DFT results

With PBE, we obtain for the (111) surface of Sr₂FeH₆ [Fm3̄m, no. 225] (thickness t = 17.2 Å) (remark: doubtful) a valence band maximum below the vacuum level of 2.39 eV.

Calculations on the (112̄0) surface of ScZnInO₄ [R3m, no. 160] (thickness t = 3.4 Å) with PBEsol yield a valence band maximum below the vacuum level of 6.02 eV.

With HSE06@PBE, we obtain for the (010) surface of AlB₂N₃ [Cc, no. 9] (thickness t = 8.0 Å) a valence band maximum below the vacuum level of 6.13 eV.

Calculations on the (001) surface of rock-salt BaSe [Fm-3m] (10.0 Å film) with PBE yield a valence band maximum below the vacuum level of 4.23 eV. In the lab, BaSe (cubic, Fm-3m) shows an ionisation energy of 4.7 eV (298 K, photoelectric threshold).